Simulation summary

HSE06 (VASP, on relaxed structures, arrangements: 3) predicts that Si hopping along Si³⁺-Ge(for Si³⁺)-O in amorphous SiO2 with an oxygen vacancy (entry 6: Si-Si 2.32 Å, Si-O-Si 155°) at -2.2% strain has a reaction energy ΔE for the diffusion step of -0.830 eV.
HSE06 (VASP, on relaxed structures) predicts that Ge hopping along Si⁰-Si³⁺-O at a Si(110)/SiO2 interface, model B (entry 12: Si-Si 2.35 Å, Si-O-Si 128°) has a reaction energy ΔE for the diffusion step of 0.890 eV.
hybrid DFT (HSE06) gives As hopping along Si⁰-Si²⁺-O at a Si(110)/SiO2 interface, model A (entry 40: Si-Si 2.33 Å, Si-O-Si 145°) at -1.2% strain a reaction energy ΔE for the diffusion step of -1.14 eV.
HSE06 (VASP, on a learned potential's structure) gives Ge hopping along Si⁴⁺-S(for O)-Si⁴⁺ in amorphous SiO2, model B (across 9: Si-O-Si 129°) at -3.9% strain with charge +1 a reaction energy ΔE for the diffusion step of 0.390 eV.
r²SCAN (VASP, relaxed, cutoff ev: 600, force limit: 0.02) gives the C jump from O to NH (replacing O) across Hf (replacing Si⁴⁺) in Si(110)/SiO2 interface model A (site 8, Si-O-Si bond angles of 129° and 153°) a reaction energy ΔE for the diffusion step of -2.09 eV.
hybrid DFT (HSE06) predicts that the S jump across Si⁴⁺ from O to substitutional S on the O site in amorphous SiO2 model E (site 31, Si-O-Si bond angles of 120° and 120°) has a reaction energy ΔE for the diffusion step of -0.800 eV and a migration barrier height ΔEm of 1.31 eV.
HSE06 (CP2K, on relaxed structures) predicts that an interfacial Si diffusion step in Si(110)/SiO2 (model D, path Si³⁺-O-Si⁴⁺, across #28, Si-O-Si = 158°) has a reaction energy ΔE for the diffusion step of 0.08 eV.
hybrid DFT (HSE06) predicts that the Ge–Si²⁺–O hop of Te at Si(001)/SiO2 (interface model B, substitutional Ge at the Si⁰ site, strain ε = -1.5%, entry 21, r(Si–Si) = 2.35 Å, θ(Si–O–Si) = 142°) has a reaction energy ΔE for the diffusion step of 1.58 eV.
hybrid DFT (HSE06) gives B hopping along Si⁰-Si³⁺-S(for O) at a Si(110)/SiO2 interface, model A (entry 1: Si-Si 2.33 Å, Si-O-Si 125°) at -3.0% strain with charge +1 a reaction energy ΔE for the diffusion step of -0.470 eV.
r²SCAN (VASP, relaxed, arrangements: 3) predicts that S migration along Si⁴⁺–O–Al (Al substituting for Si⁴⁺) in amorphous SiO2 under -2.1% strain in charge state -1 (model B, across site 1, Si–O–Si angle 114°) has a reaction energy ΔE for the diffusion step of -0.290 eV.
hybrid DFT (HSE06) predicts that boron moving along the Si(0)–Si(II)–O route at the model A (001) Si–SiO2 interface (entry 24, 2.32 Å Si–Si bond, 139° Si–O–Si angle, total charge +1) has a reaction energy ΔE for the diffusion step of -0.790 eV.
HSE06 (VASP, on relaxed structures, arrangements: 3, cutoff ev: 600, force limit: 0.03) gives Li diffusion (q = +1) via the O–Si⁴⁺–O path around site 21 (∠Si–O–Si = 150° and 141°) in Si(001)/SiO2 interface model B at a strain of -1.5% a reaction energy ΔE for the diffusion step of -0.620 eV.
HSE06 (CP2K, on relaxed structures, arrangements: 3) gives the elementary diffusion step of carbon along O–Si(IV)–O at the SiO2/Si(110) interface with +4.0% applied strain (model A, around site 8, Si–O–Si bridge angles 129° and 153°) a reaction energy ΔE for the diffusion step of -0.230 eV.